Calculated properties

Task: estimate the LDA result for strontium copper oxide (Sr2Cu3O5) (space group Cmmm).
Answer: DOS near EF (about ±0.4 eV) 0.284 states/eV per atom

Q: What does GGA-PBEsol give for a Cu-on-Pt substitution (CuPt) (4-fold site) in Y-Pt-Zn-Ga compound Y2Pt3ZnGa4 (space group C222) (1 in 9)?
A: The DOS near EF (about ±0.4 eV) is 0.501 states/eV per atom.